Relaxed structures from a DFT study of interstitial Mo in Ge4SeS3 (P-1)

They can include metastable forms and reference structures, such as a clean host or a free molecule. Learned potentials proposed many of the starting structures, and made any amorphous part.

A periodic cell (Ge32MoS24Se8, charge +2), relaxed in HSE06 with forces of up to 0.18 eV/Å left:
65
Lattice="2.3529 -11.3034 -0.0003 -11.5463 -0.0593 -0.0006 -3.515 2.8268 -10.6645" pbc="T T T"
Ge -13.741 -1.845 -9.789
Ge -5.997 1.25 -9.639
Ge -6.894 -7.385 -9.43
Ge -4.539 -4.802 -9.412
Ge -10.201 -4.695 -9.361
Ge -8.066 -1.701 -9.427
Ge -11.306 1.066 -9.415
Ge -1.221 -7.401 -9.343
S -12.655 -5.134 -9.157
S -4.555 -2.315 -9.198
S -13.747 0.584 -9.211
S -9.233 -7.856 -9.064
S -3.555 -7.744 -9.056
S -6.935 -4.989 -9.057
S -10.367 -2.246 -9.106
S -8.218 0.718 -9.067
S -5.241 0.679 -7.427
Se -1.765 -2.133 -7.101
Se -0.613 -7.799 -6.983
S -9.757 -5.061 -7.005
S -4.012 -4.95 -7.041
Se -7.58 -2.097 -6.984
S -10.985 0.598 -7.039
Se -6.414 -7.759 -6.911
Ge -2.912 0.988 -6.864
Ge -1.628 -4.627 -6.76
Ge -5.108 -1.644 -6.808
Ge -9.6 -7.463 -6.702
Ge -7.386 -4.652 -6.691
Ge -10.828 -1.803 -6.733
Ge -3.93 -7.332 -6.608
Ge -8.64 1.019 -6.642
Ge -3.03 -1.136 -4.314
Ge -7.678 -6.786 -3.978
Ge -9.954 -9.672 -3.868
Ge -4.265 -9.414 -3.917
Ge -1.92 -6.63 -3.903
Ge -5.173 -3.732 -3.853
Ge -9.051 -1.133 -3.883
Ge -11.094 -3.972 -3.838
S -1.884 -9.028 -3.658
Se -10.916 -6.521 -3.749
Se -5.141 -6.304 -3.732
S -8.706 -3.516 -3.652
Se -6.535 -0.648 -3.738
S -7.57 -9.21 -3.643
Se -12.246 -0.91 -3.454
S -2.853 -3.28 -3.356
S -3.62 -0.556 -1.893
S 1.124 -9.208 -1.553
S -4.71 -9.099 -1.561
S -8.051 -6.363 -1.623
S -5.805 -3.46 -1.57
S -2.336 -6.407 -1.442
S 0.165 -3.736 -1.449
S -9.292 -0.595 -1.422
Ge -7.088 -9.462 -1.293
Ge -1.288 -9.509 -1.341
Ge -10.42 -6.856 -1.296
Ge -8.169 -3.934 -1.349
Mo -1.763 -2.063 -1.309
Ge -5.913 -1.05 -1.296
Ge -4.768 -6.701 -1.246
Ge -2.068 -4.344 -0.491
Ge -11.284 -1.086 -0.361

A periodic cell (Ge32MoS24Se8, charge +1, net moment 1 μB), relaxed in HSE06:
65
Lattice="2.3529 -11.3034 -0.0003 -11.5463 -0.0593 -0.0006 -3.515 2.8268 -10.6645" pbc="T T T"
Mo -3.181 -5.654 -10.633
Ge -10.38 -4.602 -9.458
Ge -5.766 1.132 -9.48
Ge -6.836 -7.359 -9.433
Ge -2.304 -1.781 -9.355
Ge -8.072 -1.735 -9.443
Ge -11.451 1.004 -9.355
Ge -0.994 -7.517 -9.305
S -9.21 -7.856 -9.097
S -3.414 -7.642 -9.108
S -12.837 -5.169 -9.086
Ge -4.675 -4.449 -9.089
S -10.458 -2.197 -9.107
S -13.841 0.558 -9.065
S -8.135 0.691 -9.103
S -6.979 -4.918 -8.995
S -4.723 -2.104 -8.994
S -9.855 -5.043 -7.066
S -5.218 0.772 -7.089
Se -6.36 -7.756 -6.956
S -10.928 0.594 -6.999
Se -0.512 -7.847 -6.874
Se -1.772 -2.175 -6.895
Se -7.636 -2.068 -6.927
Ge -9.548 -7.438 -6.752
S -4.106 -4.924 -6.839
Ge -3.893 -7.327 -6.687
Ge -1.718 -4.672 -6.666
Ge -10.783 -1.821 -6.73
Ge -2.82 0.929 -6.724
Ge -8.554 1.003 -6.721
Ge -7.525 -4.597 -6.638
Ge -5.154 -1.595 -6.632
Ge -9.735 -9.694 -3.984
Ge -4.117 -9.509 -3.962
Ge -1.904 -6.804 -4.007
Ge -7.721 -6.731 -3.974
Ge -11.048 -4.007 -3.964
Ge -3.022 -1.175 -3.972
Se -10.907 -6.601 -3.874
Ge -5.28 -3.842 -3.881
Ge -8.924 -1.06 -3.936
S -7.384 -9.145 -3.784
Se -12.032 -0.974 -3.778
Se -6.386 -0.723 -3.755
S -1.68 -9.215 -3.731
Se -5.23 -6.367 -3.672
S -8.714 -3.473 -3.671
S -2.892 -3.53 -3.556
S -4.397 -9.211 -1.618
S -2.327 -6.401 -1.632
S -8.257 -6.244 -1.586
S -5.822 -3.483 -1.557
S -9.268 -0.576 -1.569
S -3.536 -0.614 -1.591
S -9.703 -9.728 -1.548
Ge -1.219 -9.593 -1.517
S 0.197 -4.126 -1.535
Ge -7.056 -9.471 -1.396
Ge 0.93 -6.464 -1.429
Ge -8.225 -3.836 -1.317
Ge -5.92 -1.072 -1.259
Ge -4.641 -6.862 -1.235
Ge -2.233 -4.058 -1.239
Ge -11.666 -0.788 -1.238

A periodic cell (Ge32MoS24Se8), relaxed in HSE06:
65
Lattice="2.3529 -11.3034 -0.0003 -11.5463 -0.0593 -0.0006 -3.515 2.8268 -10.6645" pbc="T T T"
Mo -3.125 -5.693 -10.634
Ge -5.737 1.131 -9.465
Ge -6.835 -7.359 -9.445
Ge -10.36 -4.638 -9.424
Ge -2.291 -1.786 -9.367
Ge -8.064 -1.742 -9.439
Ge -11.458 1.009 -9.37
Ge -1.045 -7.473 -9.345
Ge -4.649 -4.465 -9.176
S -9.207 -7.858 -9.087
S -3.396 -7.672 -9.073
S -12.788 -5.171 -9.052
S -10.444 -2.216 -9.102
S -13.839 0.553 -9.063
S -8.118 0.686 -9.105
S -6.967 -4.919 -9.018
S -4.714 -2.114 -9.008
S -5.204 0.753 -7.078
Se -6.37 -7.752 -6.96
S -9.823 -5.062 -7.036
S -10.92 0.588 -7.013
Se -0.499 -7.86 -6.865
S -4.089 -4.929 -6.865
Se -1.772 -2.171 -6.894
Se -7.622 -2.08 -6.924
Ge -9.551 -7.47 -6.725
Ge -3.899 -7.322 -6.672
Ge -1.715 -4.673 -6.654
Ge -7.489 -4.614 -6.654
Ge -10.785 -1.824 -6.731
Ge -2.807 0.935 -6.71
Ge -8.551 1.006 -6.728
Ge -5.135 -1.615 -6.647
Ge -9.744 -9.682 -3.971
Ge -1.914 -6.797 -4.033
Ge -7.744 -6.716 -3.971
Ge -3.031 -1.136 -3.954
Ge -4.131 -9.493 -3.947
Se -10.922 -6.6 -3.865
Ge -11.065 -4.018 -3.932
Ge -5.286 -3.827 -3.894
Ge -8.92 -1.062 -3.923
S -7.395 -9.133 -3.776
Se -12.031 -0.962 -3.78
Se -6.381 -0.714 -3.757
S -1.707 -9.193 -3.696
Se -5.249 -6.353 -3.706
S -8.725 -3.475 -3.662
S -2.899 -3.5 -3.58
S -2.412 -6.344 -1.671
S -4.441 -9.177 -1.623
S -8.265 -6.258 -1.61
S -5.813 -3.48 -1.564
S -9.249 -0.577 -1.565
S -3.524 -0.585 -1.596
S -9.678 -9.758 -1.547
Ge -1.169 -9.505 -1.475
S 0.164 -4.163 -1.519
Ge -7.078 -9.466 -1.38
Ge 0.843 -6.562 -1.398
Ge -4.699 -6.824 -1.265
Ge -2.27 -4.023 -1.261
Ge -8.222 -3.877 -1.318
Ge -5.889 -1.062 -1.265
Ge -11.646 -0.804 -1.234

A periodic cell (Ge32MoS24Se8, charge -1, net moment 1 μB), relaxed in HSE06:
65
Lattice="2.3529 -11.3034 -0.0003 -11.5463 -0.0593 -0.0006 -3.515 2.8268 -10.6645" pbc="T T T"
Ge -8.399 -1.816 -10.395
Ge -5.768 1.587 -10.434
Ge -1.069 -7.344 -9.379
Ge -4.604 -4.535 -9.426
Ge -2.316 -1.666 -9.374
Ge -6.64 -7.79 -9.302
Ge -10.272 -4.649 -9.336
Mo -6.505 -0.531 -9.33
S -3.464 -7.686 -9.188
Ge -11.355 0.868 -9.219
S -9.08 -8.019 -9.065
S -12.662 -5.013 -9.068
S -6.912 -4.967 -9.148
S -10.396 -2.247 -9.132
S -13.904 0.644 -9.062
S -4.653 -2.122 -8.886
S -8.474 0.985 -8.926
Se -7.526 -1.901 -7.202
S -5.344 0.561 -7.229
S -9.705 -5.035 -7.02
S -3.962 -5.01 -7.048
Se -0.585 -7.766 -6.914
Ge -7.334 -4.485 -6.885
Se -1.712 -2.129 -6.896
Se -6.386 -7.63 -6.787
S -11.056 0.588 -6.842
Ge -3.004 0.969 -6.79
Ge -9.561 -7.455 -6.734
Ge -3.851 -7.403 -6.748
Ge -1.614 -4.648 -6.728
Ge -10.732 -1.785 -6.693
Ge -8.629 1.057 -6.605
Ge -5.156 -1.667 -6.432
Ge -4.066 -9.578 -3.991
Ge -9.787 -9.585 -3.894
Ge -7.603 -6.857 -3.856
Ge -1.933 -6.704 -3.885
Ge -11.139 -3.878 -3.867
Ge -8.784 -1.171 -3.946
Ge -3.038 -1.1 -3.804
Se -6.217 -0.845 -3.839
S -1.692 -9.084 -3.652
Se -10.983 -6.388 -3.655
Ge -5.341 -3.885 -3.746
S -8.766 -3.586 -3.627
S -7.414 -9.251 -3.541
Se -5.138 -6.38 -3.51
Se -12.088 -0.79 -3.522
S -2.99 -3.464 -3.242
S -4.35 -9.584 -1.635
S 1.213 -9.133 -1.562
S -8.795 -0.876 -1.593
S -8.072 -6.398 -1.53
S -6.024 -3.422 -1.475
S -3.622 -0.446 -1.536
S -2.331 -6.307 -1.443
S -0.055 -3.464 -1.437
Ge -1.202 -9.353 -1.287
Ge -8.35 -3.989 -1.253
Ge -6.336 -0.713 -1.264
Ge -6.71 -9.796 -1.229
Ge -10.411 -6.813 -1.174
Ge -4.691 -6.874 -0.975
Ge -2.284 -4.015 -1.026
Ge -11.542 -1.08 -0.994

A periodic cell (Ge32MoS24Se8, charge -2), relaxed in HSE06 with forces of up to 0.19 eV/Å left:
65
Lattice="2.3529 -11.3034 -0.0003 -11.5463 -0.0593 -0.0006 -3.515 2.8268 -10.6645" pbc="T T T"
Ge -8.372 -1.789 -10.417
Ge -5.719 1.519 -10.443
Ge -1.088 -7.346 -9.366
Ge -4.617 -4.522 -9.407
Ge -2.337 -1.673 -9.389
Ge -6.597 -7.869 -9.313
Ge -10.292 -4.614 -9.337
Mo -6.543 -0.54 -9.345
S -3.46 -7.704 -9.175
Ge -11.348 0.835 -9.208
S -9.053 -8.051 -9.068
S -12.67 -5.015 -9.055
S -6.914 -4.963 -9.145
S -10.418 -2.236 -9.108
S -13.909 0.635 -9.056
S -4.668 -2.121 -8.892
S -8.499 0.975 -8.929
Se -7.509 -1.909 -7.174
S -5.336 0.544 -7.218
S -9.707 -5.043 -7.032
S -3.971 -5.014 -7.027
Se -0.572 -7.762 -6.904
Ge -7.337 -4.475 -6.884
Se -1.743 -2.124 -6.892
Se -6.378 -7.654 -6.787
Ge -3.846 -7.408 -6.754
S -11.07 0.579 -6.829
Ge -3.009 0.966 -6.787
Ge -9.548 -7.458 -6.749
Ge -1.633 -4.638 -6.715
Ge -10.761 -1.809 -6.704
Ge -8.64 1.038 -6.603
Ge -5.124 -1.688 -6.437
Ge -4.066 -9.579 -4.003
Ge -8.751 -1.173 -3.968
Ge -9.8 -9.571 -3.897
Ge -7.599 -6.862 -3.85
Ge -1.944 -6.678 -3.867
Ge -11.14 -3.849 -3.87
Ge -5.327 -3.879 -3.752
Ge -3.058 -1.093 -3.817
Se -6.191 -0.839 -3.843
S -1.703 -9.065 -3.651
Se -10.986 -6.368 -3.658
S -8.762 -3.589 -3.65
S -7.426 -9.259 -3.54
Se -5.138 -6.38 -3.496
Se -12.1 -0.772 -3.532
S -2.996 -3.446 -3.213
S -4.359 -9.591 -1.646
S 1.202 -9.12 -1.564
S -8.735 -0.899 -1.607
S -3.597 -0.428 -1.562
S -8.083 -6.384 -1.53
S -6.04 -3.416 -1.488
S -0.042 -3.424 -1.463
S -2.317 -6.287 -1.442
Ge -1.218 -9.351 -1.285
Ge -8.366 -3.966 -1.267
Ge -6.299 -0.715 -1.272
Ge -6.718 -9.84 -1.227
Ge -10.426 -6.798 -1.181
Ge -4.679 -6.874 -0.951
Ge -2.289 -3.98 -0.951
Ge -11.532 -1.041 -1.021

A periodic cell (Ge32MoS24Se8, charge -3, net moment 1 μB), relaxed in HSE06:
65
Lattice="2.3529 -11.3034 -0.0003 -11.5463 -0.0593 -0.0006 -3.515 2.8268 -10.6645" pbc="T T T"
Mo -12.256 -3.123 -10.505
Ge -10.415 -4.926 -9.683
Ge -12.135 -6.894 -9.596
Ge -6.84 -7.498 -9.384
Ge -8.351 -1.776 -9.421
Ge -11.402 0.8 -9.354
Ge -5.828 1.163 -9.392
Ge -4.362 -4.773 -9.286
Ge -2.332 -1.74 -9.17
S -9.199 -7.947 -9.108
S -3.581 -7.841 -9.098
S -1.723 -4.751 -9.074
S -10.751 -1.859 -9.053
S -13.85 0.548 -9.069
S -6.891 -5.11 -9.013
S -4.61 -2.265 -9.03
S -8.205 0.627 -9.041
S -9.901 -4.978 -7.3
Se -0.559 -7.706 -7.084
S -5.213 0.646 -7.057
Se -7.633 -2.186 -6.952
Se -6.412 -7.846 -6.884
S -4.123 -5.06 -6.915
S -11.009 0.63 -6.912
Ge -3.895 -7.492 -6.755
Ge -9.623 -7.36 -6.837
Ge -7.552 -4.721 -6.77
Ge -1.732 -4.644 -6.697
Se -1.902 -2.088 -6.737
Ge -10.915 -1.776 -6.65
Ge -5.122 -1.753 -6.689
Ge -8.633 0.949 -6.656
Ge -2.853 1.088 -6.736
Ge -9.93 -9.474 -4.05
Ge -7.325 -6.763 -3.956
Ge -4.182 -9.46 -3.917
Ge -1.71 -6.72 -3.916
Se -10.623 -6.38 -3.893
Ge -5.178 -4.011 -3.909
Ge -11.029 -3.839 -3.918
Ge -3.124 -1.163 -3.854
Ge -8.888 -1.12 -3.935
S -7.508 -9.232 -3.82
Se -4.8 -6.467 -3.794
Se -6.379 -0.735 -3.759
S -1.78 -9.144 -3.715
Se -12.175 -0.688 -3.71
S -8.707 -3.504 -3.558
S -2.856 -3.541 -3.508
S 1.041 -9.064 -1.688
S -4.638 -9.312 -1.566
S -7.21 -6.705 -1.57
S -5.854 -3.543 -1.563
S -9.285 -0.687 -1.619
Ge -7.033 -9.499 -1.461
S -1.441 -6.412 -1.517
S 0.04 -3.345 -1.547
S -3.551 -0.663 -1.542
Ge -10.531 -6.7 -1.447
Ge -1.317 -9.523 -1.342
Ge -5.941 -1.163 -1.261
Ge -2.191 -4.1 -1.157
Ge -8.272 -3.773 -1.191
Ge -11.62 -0.985 -1.211
Ge -4.975 -6.989 -0.671

A periodic cell (Ge32MoS24Se8, charge -4), relaxed in HSE06 with forces of up to 0.11 eV/Å left:
65
Lattice="2.3529 -11.3034 -0.0003 -11.5463 -0.0593 -0.0006 -3.515 2.8268 -10.6645" pbc="T T T"
Ge -10.211 -4.797 -9.564
Ge -5.066 1.545 -9.451
Ge -1.294 -7.643 -9.408
Ge -6.81 -7.47 -9.374
Ge -13.693 -2.047 -9.368
Ge -8.131 -1.696 -9.404
Ge -4.253 -4.664 -9.312
Ge -11.441 0.93 -9.339
S -9.206 -7.964 -9.106
S -6.879 -5.101 -9.082
S -10.49 -2.276 -9.118
S -4.58 -2.191 -9.135
S -8.187 0.618 -9.134
S -3.774 -7.558 -9.046
S -1.784 -4.436 -8.981
S -13.762 0.618 -8.989
S -9.794 -5.074 -7.231
S -5.042 0.747 -7.097
S -10.935 0.541 -7.004
Se -6.48 -7.862 -6.888
Se -0.662 -7.662 -6.95
S -4.182 -4.909 -6.852
Se -7.521 -2.186 -6.948
Ge -9.691 -7.431 -6.801
Ge -7.406 -4.76 -6.82
Se -1.845 -2.005 -6.818
Ge -10.835 -1.853 -6.764
Ge -4.97 -1.681 -6.84
Ge -8.545 0.888 -6.84
Ge -2.715 1.095 -6.705
Ge -4.009 -7.319 -6.625
Ge -1.77 -4.589 -6.624
Ge -9.918 -9.532 -4.093
Ge -10.888 -4.017 -3.975
Ge -5.265 -3.964 -3.993
Ge -8.75 -1.322 -4.024
Ge -3.131 -1.106 -3.961
Ge -4.237 -9.427 -3.86
Ge -7.536 -6.824 -3.899
S -7.547 -9.265 -3.789
Ge -1.829 -6.63 -3.819
Se -5.032 -6.446 -3.802
Se -12.151 -0.769 -3.81
Se -10.729 -6.501 -3.679
Se -6.337 -0.711 -3.704
S -1.877 -9.069 -3.585
S -8.558 -3.674 -3.573
S -2.925 -3.48 -3.641
S 1.076 -9.242 -1.688
S 0.06 -3.507 -1.673
S -9.235 -0.818 -1.666
S -2.137 -6.258 -1.568
S -5.7 -3.594 -1.573
S -3.521 -0.679 -1.597
Ge -7.134 -9.78 -1.468
S -4.838 -9.233 -1.5
S -7.567 -6.666 -1.453
Ge -11.599 -1.22 -1.381
Ge -1.278 -9.572 -1.252
Ge -2.329 -3.97 -1.269
Ge -5.849 -1.199 -1.19
Ge 0.926 -6.958 -1.068
Ge -7.998 -4.244 -1.106
Ge -4.981 -6.901 -0.688
Mo -8.699 -8.472 -0.108

A periodic cell (Ge32MoS24Se8, charge +6), relaxed in HSE06 with forces of up to 0.10 eV/Å left:
65
Lattice="2.3529 -11.3034 -0.0003 -11.5463 -0.0593 -0.0006 -3.515 2.8268 -10.6645" pbc="T T T"
Ge -1.414 -7.637 -10.34
Ge -10.13 -4.109 -10.328
Ge -6.862 -7.366 -9.399
Ge -7.842 -1.755 -9.354
Ge -11.463 0.907 -9.377
Ge -4.577 -4.556 -9.271
Ge -2.331 -1.716 -9.328
Ge -5.578 0.888 -9.286
S -3.37 -7.986 -9.209
Mo -10.858 -6.407 -9.211
S -12.828 -5.029 -9.168
S -10.262 -2.121 -9.237
S -6.948 -5.005 -9.062
S -13.828 0.616 -9.093
S -7.953 0.61 -9.05
S -4.672 -2.152 -8.996
S -9.221 -7.958 -8.876
S -9.957 -5.181 -7.303
Se -0.575 -7.583 -7.207
S -10.851 0.504 -7.078
Se -6.253 -7.846 -7.007
S -4.051 -5.009 -6.982
Se -7.535 -2.206 -6.858
Se -1.757 -2.045 -6.916
S -5.08 0.668 -6.929
Ge -3.72 -7.395 -6.771
Ge -10.752 -1.91 -6.785
Ge -7.555 -4.754 -6.75
Ge -1.703 -4.563 -6.72
Ge -8.497 0.928 -6.741
Ge -2.711 1.116 -6.746
Ge -4.983 -1.758 -6.608
Ge -10.074 -7.113 -5.915
Ge -8.691 -1.235 -4.132
Ge -4.014 -9.61 -4.045
Ge -5.314 -3.828 -3.978
Ge -3.102 -1.057 -3.987
Ge -1.977 -6.756 -3.876
Ge -11.075 -3.822 -3.897
Ge -9.821 -9.504 -3.75
Ge -7.68 -6.822 -3.745
Se -5.193 -6.432 -3.683
S -2.941 -3.462 -3.684
Se -6.24 -0.804 -3.696
Se -12.083 -0.696 -3.689
Se -11.02 -6.348 -3.578
S -8.672 -3.607 -3.597
S -1.709 -9.13 -3.491
S -7.497 -9.173 -3.23
S -5.722 -3.572 -1.597
S -9.135 -0.755 -1.573
S -3.411 -0.734 -1.601
S -4.527 -9.239 -1.538
S -2.429 -6.269 -1.492
S -0.052 -3.389 -1.493
S 1.048 -9.184 -1.395
Ge -4.638 -6.887 -1.364
S -8.093 -6.268 -1.37
Ge -11.437 -1.158 -1.379
Ge -2.568 -3.751 -1.303
Ge -1.351 -9.711 -1.16
Ge -8.108 -3.757 -1.246
Ge -5.743 -1.191 -1.187
Ge -6.741 -9.785 -1.112
Ge 1.191 -6.787 -0.519

A periodic cell (Ge32MoS24Se8, charge +6), relaxed in HSE06:
65
Lattice="2.3529 -11.3034 -0.0003 -11.5463 -0.0593 -0.0006 -3.515 2.8268 -10.6645" pbc="T T T"
Ge -1.449 -7.616 -10.339
Ge -10.129 -4.129 -10.329
Ge -6.837 -7.419 -9.406
Ge -7.84 -1.777 -9.357
Ge -11.439 0.972 -9.366
Ge -4.608 -4.556 -9.275
Ge -2.327 -1.697 -9.325
Ge -5.585 0.889 -9.298
S -3.407 -7.989 -9.218
Mo -10.899 -6.423 -9.248
S -12.865 -4.966 -9.179
S -10.257 -2.135 -9.239
S -6.977 -5.04 -9.065
S -13.821 0.636 -9.108
S -4.678 -2.147 -8.992
S -7.95 0.582 -9.027
S -9.104 -7.969 -8.839
S -9.977 -5.175 -7.251
Se -0.542 -7.613 -7.197
S -10.819 0.471 -7.062
Se -6.191 -7.885 -6.989
S -4.068 -5.007 -6.979
Se -7.544 -2.226 -6.869
Se -1.756 -2.035 -6.901
S -5.081 0.674 -6.941
Ge -3.689 -7.389 -6.787
Ge -1.718 -4.557 -6.79
Ge -10.744 -1.935 -6.804
Ge -2.71 1.107 -6.76
Ge -7.57 -4.787 -6.744
Ge -8.481 0.905 -6.719
Ge -5.002 -1.753 -6.611
Ge -10.069 -7.095 -5.905
Ge -4.01 -9.584 -4.053
Ge -8.701 -1.227 -4.122
Ge -5.33 -3.816 -3.967
Ge -3.109 -1.059 -3.968
Ge -1.958 -6.75 -3.901
Ge -11.065 -3.826 -3.901
Ge -9.816 -9.515 -3.753
Ge -7.692 -6.835 -3.743
Se -5.219 -6.413 -3.675
S -2.956 -3.458 -3.668
Se -6.249 -0.78 -3.668
Se -12.09 -0.702 -3.679
Se -11.017 -6.336 -3.57
S -8.673 -3.599 -3.6
S -1.708 -9.12 -3.528
S -7.491 -9.184 -3.254
S -4.523 -9.24 -1.566
S -5.725 -3.554 -1.576
S -9.149 -0.774 -1.59
S -3.427 -0.72 -1.576
S -2.424 -6.269 -1.522
S -0.051 -3.391 -1.51
S 1.067 -9.166 -1.406
Ge -4.635 -6.886 -1.363
S -8.087 -6.26 -1.373
Ge -11.455 -1.155 -1.36
Ge -2.559 -3.757 -1.3
Ge -1.343 -9.67 -1.165
Ge -8.113 -3.756 -1.233
Ge -5.746 -1.183 -1.167
Ge -6.728 -9.805 -1.129
Ge 1.181 -6.764 -0.487

A periodic cell (Ge32MoS24Se8, charge +5, net moment 1 μB), relaxed in HSE06:
65
Lattice="2.3529 -11.3034 -0.0003 -11.5463 -0.0593 -0.0006 -3.515 2.8268 -10.6645" pbc="T T T"
Ge -4.942 -4.824 -10.339
Ge -13.643 -1.357 -10.306
Ge -6.793 -7.588 -9.365
Ge -1.062 -7.435 -9.38
Ge -10.255 -4.624 -9.36
Ge -8.115 -1.702 -9.324
Ge -11.316 0.987 -9.303
Ge -5.779 1.13 -9.274
S -6.914 -5.164 -9.246
Mo -2.854 -3.618 -9.237
S -4.78 -2.097 -9.159
S -13.731 0.65 -9.214
S -9.143 -7.938 -9.055
S -3.437 -7.764 -9.087
S -10.442 -2.241 -9.077
S -8.149 0.705 -8.981
S -12.557 -5.14 -8.847
S -3.943 -4.761 -7.25
Se -1.916 -2.19 -7.207
S -9.583 -5.116 -7.084
S -5.187 0.737 -6.997
Se -6.297 -7.754 -6.871
Se -0.482 -7.843 -6.927
Se -7.621 -2.144 -6.908
S -10.968 0.57 -6.947
Ge -3.778 -7.203 -6.763
Ge -7.217 -4.667 -6.793
Ge -2.781 0.902 -6.764
Ge -9.526 -7.493 -6.741
Ge -10.927 -1.864 -6.736
Ge -5.131 -1.653 -6.744
Ge -8.578 0.984 -6.605
Ge -2.101 -4.258 -5.833
Ge -9.775 -9.661 -4.106
Ge -7.589 -6.885 -4.085
Ge -4.156 -9.484 -3.983
Ge -3.14 -1.012 -3.952
Ge -5.487 -3.835 -3.944
Ge -8.883 -1.108 -3.948
Ge -1.842 -6.739 -3.804
Ge -11.082 -3.938 -3.754
Se -6.359 -0.715 -3.756
S -7.455 -9.255 -3.66
S -3.12 -3.409 -3.696
Se -12.122 -0.872 -3.694
S -1.733 -9.111 -3.571
Se -5.145 -6.347 -3.643
S -8.736 -3.569 -3.533
Se -10.914 -6.447 -3.384
S -4.598 -9.218 -1.616
S 1.251 -9.24 -1.591
S -7.996 -6.442 -1.558
S -9.207 -0.723 -1.582
S -5.922 -3.493 -1.511
S -3.541 -0.58 -1.512
Ge -1.075 -9.593 -1.395
S -2.412 -6.363 -1.401
Ge -8.142 -4.085 -1.353
S -0.028 -3.432 -1.364
Ge -6.94 -9.639 -1.278
Ge -4.823 -6.862 -1.153
Ge -11.577 -0.992 -1.184
Ge -6.017 -0.991 -1.238
Ge -10.198 -7.022 -1.103
Ge -2.315 -4.001 -0.459

A periodic cell (Ge32MoS24Se8, charge +2, net moment 2 μB), relaxed in HSE06:
65
Lattice="2.3529 -11.3034 -0.0003 -11.5463 -0.0593 -0.0006 -3.515 2.8268 -10.6645" pbc="T T T"
Ge -13.824 -1.813 -9.704
Ge -5.903 1.188 -9.481
Ge -6.895 -7.379 -9.431
Ge -10.222 -4.672 -9.356
Ge -4.556 -4.727 -9.388
Ge -8.076 -1.733 -9.415
Ge -11.374 1.079 -9.404
Ge -1.187 -7.362 -9.342
S -4.636 -2.235 -9.164
S -13.849 0.636 -9.204
S -9.244 -7.842 -9.062
S -3.522 -7.759 -9.08
S -12.668 -5.087 -9.141
S -6.944 -4.978 -9.052
S -10.402 -2.241 -9.094
S -8.198 0.698 -9.097
S -5.247 0.689 -7.179
Se -1.796 -2.099 -7.072
Se -0.617 -7.768 -6.963
S -9.766 -5.05 -6.998
S -4.018 -4.956 -7.029
S -10.994 0.612 -7.042
Se -6.402 -7.758 -6.926
Se -7.594 -2.091 -6.946
Ge -1.643 -4.605 -6.751
Ge -2.912 1.027 -6.782
Ge -9.602 -7.448 -6.697
Ge -7.399 -4.644 -6.686
Ge -10.84 -1.786 -6.734
Ge -5.123 -1.656 -6.733
Ge -8.639 1.021 -6.683
Ge -3.912 -7.341 -6.642
Ge -2.991 -1.158 -4.305
Ge -4.233 -9.46 -3.951
Ge -7.685 -6.768 -3.983
Ge -1.904 -6.7 -3.958
Ge -9.951 -9.64 -3.883
Ge -5.201 -3.749 -3.856
Ge -8.994 -1.15 -3.914
Se -10.902 -6.554 -3.764
Se -5.146 -6.317 -3.75
Ge -11.099 -4.014 -3.849
S -7.576 -9.19 -3.663
S -1.853 -9.089 -3.69
Se -6.489 -0.69 -3.718
S -8.714 -3.528 -3.638
Se -12.176 -0.92 -3.554
S -2.837 -3.322 -3.414
S -3.603 -0.542 -1.796
S 1.137 -9.215 -1.559
S -4.691 -9.124 -1.593
S -8.054 -6.363 -1.617
S -5.799 -3.491 -1.557
S -2.32 -6.501 -1.518
S 0.109 -3.785 -1.456
Mo -1.714 -2.003 -1.497
S -9.249 -0.565 -1.443
Ge -1.271 -9.478 -1.332
Ge -7.066 -9.44 -1.314
Ge -10.422 -6.856 -1.292
Ge -4.744 -6.737 -1.273
Ge -8.183 -3.945 -1.323
Ge -5.904 -1.092 -1.261
Ge -2.142 -4.389 -0.621
Ge -11.26 -0.988 -0.44

A periodic cell (Ge32MoS24Se8, net moment 2 μB), relaxed in HSE06:
65
Lattice="2.3529 -11.3034 -0.0003 -11.5463 -0.0593 -0.0006 -3.515 2.8268 -10.6645" pbc="T T T"
Mo -3.082 -5.673 -10.629
Ge -6.826 -7.371 -9.468
Ge -5.737 1.123 -9.495
Ge -12.518 -7.568 -9.354
Ge -10.348 -4.62 -9.439
Ge -2.287 -1.78 -9.358
Ge -8.057 -1.728 -9.449
Ge -11.462 1.016 -9.378
S -9.218 -7.848 -9.117
S -3.379 -7.662 -9.1
S -12.769 -5.147 -9.063
Ge -4.628 -4.477 -9.122
S -10.434 -2.201 -9.111
S -13.843 0.559 -9.055
S -8.118 0.693 -9.106
S -6.934 -4.932 -9.022
S -4.697 -2.124 -8.985
S -5.22 0.774 -7.082
Se -6.34 -7.755 -6.959
S -9.791 -5.053 -7.049
S -10.925 0.604 -7.021
Se -0.505 -7.832 -6.896
S -4.051 -4.942 -6.851
Se -1.754 -2.173 -6.899
Se -7.609 -2.076 -6.933
Ge -9.533 -7.46 -6.763
Ge -3.867 -7.345 -6.681
Ge -1.666 -4.675 -6.652
Ge -7.463 -4.609 -6.652
Ge -10.775 -1.804 -6.737
Ge -2.829 0.949 -6.703
Ge -8.549 1.013 -6.721
Ge -5.133 -1.591 -6.62
Ge -9.818 -9.686 -3.987
Ge -4.147 -9.48 -3.975
Ge -1.933 -6.824 -3.983
Ge -7.743 -6.71 -4.001
Ge -11.044 -4.03 -3.956
Se -10.909 -6.632 -3.883
Ge -5.255 -3.827 -3.9
Ge -3.021 -1.161 -3.886
Ge -8.903 -1.043 -3.925
S -7.477 -9.116 -3.785
Se -12.022 -0.984 -3.802
S -1.76 -9.182 -3.654
Se -5.239 -6.35 -3.717
S -8.712 -3.464 -3.676
Se -6.368 -0.699 -3.739
S -2.877 -3.54 -3.54
S -9.814 -9.809 -1.587
S -4.612 -9.154 -1.649
S -2.385 -6.426 -1.608
S -8.231 -6.232 -1.617
S -5.806 -3.485 -1.572
S -9.273 -0.565 -1.576
S 0.199 -4.18 -1.533
S -3.467 -0.613 -1.543
Ge -7.116 -9.458 -1.398
Ge 0.943 -6.525 -1.446
Ge -1.495 -9.505 -1.312
Ge -4.735 -6.804 -1.269
Ge -8.208 -3.835 -1.33
Ge -5.814 -1.066 -1.251
Ge -11.679 -0.825 -1.27
Ge -2.232 -4.079 -1.228
